- Ta self-diffusion along the Σ11 (332)[1-10] symmetric tilt grain boundary in bcc Ta: r2SCAN (remark: this method missed its lab check) energy required to form a Ta vacancy 1.75 eV, energy required to form a Ta self-interstitial 2.19 eV